According to HSE06-D3(BJ) on r2SCAN+rVV10 geometries, HfSSe(S-Hf-Se)/SnS2 in AbC CbA stacking, HfSSe on top and its atoms listed from the bottom (stacking written from the bottom layer up, anion sites capitalized, lattice mismatch fully accommodated by strain) (remark: not checked against measurements) has a ΔV (top vacuum − bottom vacuum) of -77.5 mV.